{"formula": "monoclinic Li3MnCl6", "sg": "P2_1/c, monoclinic", "xc": "r2SCAN+U", "average QTAIM atomic volume of Li [Å^3]": 3.9, "average QTAIM atomic volume of Mn [Å^3]": 9.7, "average QTAIM atomic volume of Cl [Å^3]": 30.2}
{"formula": "TlAgBiBr5", "sg": "C2/c", "xc": "r2SCAN+rVV10", "ΔE_f [eV atom⁻¹]": -0.72}